DFT results

CuMg2AlSe4 [I-4] by DFT (r2SCAN) → mass per unit volume 3.95 g cm⁻³, atomization energy per atom 3.73 eV/atom
hexagonal SrAlSi [P6̄m2, hexagonal] by DFT (r2SCAN) → mass per unit volume 3.17 g cm⁻³, formation energy ΔEcp relative to the most competing phases -36 meV per atom, atomization energy per atom 3.82 eV/atom, electronic density of states at the Fermi level N(EF) 0.39 per eV per atom
tetragonal CaMgBi₂ [P4/nmm, tetragonal] by r2SCAN+rVV10 → mass per unit volume 6.81 g cm⁻³, formation energy ΔEcp relative to the most competing phases 33 meV per atom, atomization energy per atom 2.92 eV/atom, electronic density of states at the Fermi level N(EF) 0.24 per eV per atom
columbite-type MgV₂O₆ [Pbcn, orthorhombic] by DFT (r2SCAN) → mass per unit volume 4.07 g cm⁻³, formation energy ΔEcp relative to the most competing phases 21 meV per atom, atomization energy per atom 5.78 eV/atom
rhombohedral CaMnO₂ [R3̄m, rhombohedral] by DFT (r2SCAN) → mass per unit volume 4.33 g cm⁻³, formation energy ΔEcp relative to the most competing phases 50 meV per atom, atomization energy per atom 5.26 eV/atom
monoclinic SrHf₄S₈ [C2/m, monoclinic] by r2SCAN+rVV10 → mass per unit volume 5.44 g cm⁻³, formation energy ΔEcp relative to the most competing phases 24 meV per atom, atomization energy per atom 6.01 eV/atom, electronic density of states at the Fermi level N(EF) 0.33 per eV per atom
tetragonal Cu₃NbO₄ [I4̄2m, tetragonal] by DFT (r2SCAN) → mass per unit volume 5.84 g cm⁻³, formation energy ΔEcp relative to the most competing phases 203 meV per atom, atomization energy per atom 5.02 eV/atom
tetragonal Na₂HgSnS₄ [I4̄, tetragonal] by DFT (r2SCAN) → mass per unit volume 3.80 g cm⁻³, formation energy ΔEcp relative to the most competing phases 36 meV per atom, atomization energy per atom 3.01 eV/atom
tetragonal ZnMo₈O₁₀ [I4₁md, tetragonal] by DFT (r2SCAN) → mass per unit volume 7.64 g cm⁻³, formation energy ΔEcp relative to the most competing phases -13 meV per atom, atomization energy per atom 5.64 eV/atom, electronic density of states at the Fermi level N(EF) 0.10 per eV per atom
LiSrSb [Pnma] by optB86b-vdW → mass per unit volume 4.45 g cm⁻³, formation energy ΔEcp relative to the most competing phases -86 meV per atom
orthorhombic La₂PtCu₃ [Imm2, orthorhombic] by DFT (PBEsol) → mass per unit volume 9.05 g cm⁻³, formation energy ΔEcp relative to the most competing phases 36 meV per atom, electronic density of states at the Fermi level N(EF) 0.78 per eV per atom
monoclinic InAl₂As₃ [Cc, monoclinic] by r2SCAN+rVV10 → mass per unit volume 4.48 g cm⁻³, formation energy ΔEcp relative to the most competing phases 3 meV per atom, atomization energy per atom 3.74 eV/atom
tetragonal TaFePt₆ [P4/mmm, tetragonal] by DFT (r2SCAN) → mass per unit volume 19.20 g cm⁻³, formation energy ΔEcp relative to the most competing phases 62 meV per atom, atomization energy per atom 6.33 eV/atom, electronic density of states at the Fermi level N(EF) 0.44 per eV per atom
orthorhombic BaSb₂O(BO₃)₂ [Cmcm, orthorhombic] by DFT (r2SCAN) → mass per unit volume 4.09 g cm⁻³, formation energy ΔEcp relative to the most competing phases 44 meV per atom, atomization energy per atom 5.52 eV/atom
hexagonal LuZn₃N₃ [P6₃/mmc, hexagonal] by DFT (r2SCAN) → mass per unit volume 8.15 g cm⁻³, formation energy ΔEcp relative to the most competing phases -33 meV per atom, atomization energy per atom 3.92 eV/atom
cubic Tc₆Ru₂H [Fm3̄m, cubic] by DFT (r2SCAN) → mass per unit volume 11.42 g cm⁻³, formation energy ΔEcp relative to the most competing phases 103 meV per atom, atomization energy per atom 5.79 eV/atom, electronic density of states at the Fermi level N(EF) 0.78 per eV per atom
monoclinic K₃Ag(SCN)₄ [P2₁/c, monoclinic] by DFT (r2SCAN) → mass per unit volume 2.17 g cm⁻³, formation energy ΔEcp relative to the most competing phases 108 meV per atom, atomization energy per atom 4.52 eV/atom
monoclinic Ag₂GeSeS₂ [Cc, monoclinic] by DFT (r2SCAN) → mass per unit volume 5.16 g cm⁻³, formation energy ΔEcp relative to the most competing phases 21 meV per atom, atomization energy per atom 3.28 eV/atom
hexagonal Zr₅CuIn₃ [P6̄2m, hexagonal], without spin polarization by DFT (r2SCAN) → mass per unit volume 7.44 g cm⁻³, atomization energy per atom 4.73 eV/atom, electronic density of states at the Fermi level N(EF) 0.956 per eV per atom
monoclinic SrAl₂O₄ [P2₁, monoclinic] by DFT (r2SCAN) → mass per unit volume 3.56 g cm⁻³, formation energy ΔEcp relative to the most competing phases -7 meV per atom, atomization energy per atom 6.23 eV/atom
cubic Ta₃CoAl₂C [Fd3̄m, cubic] by DFT (r2SCAN) → mass per unit volume 11.57 g cm⁻³, formation energy ΔEcp relative to the most competing phases -44 meV per atom, atomization energy per atom 6.78 eV/atom, electronic density of states at the Fermi level N(EF) 0.38 per eV per atom
antiperovskite Mn₃PdN [Pm3̄m, cubic] by DFT (r2SCAN) → mass per unit volume 7.52 g cm⁻³, formation energy ΔEcp relative to the most competing phases -31 meV per atom, atomization energy per atom 4.26 eV/atom, electronic density of states at the Fermi level N(EF) 0.39 per eV per atom
tetragonal AgCu₂AsTe₄ [I4̄, tetragonal] by DFT (r2SCAN) → mass per unit volume 6.07 g cm⁻³, formation energy ΔEcp relative to the most competing phases 35 meV per atom, atomization energy per atom 2.86 eV/atom, electronic density of states at the Fermi level N(EF) 0.36 per eV per atom
sinoite (Si₂ON₂) by r2SCAN+rVV10 → mass per unit volume 2.83 g cm⁻³, formation energy ΔEcp relative to the most competing phases -17 meV per atom, atomization energy per atom 6.27 eV/atom; vs measured: density = 2.81 g/cm³ (orthorhombic, theoretical (full) density)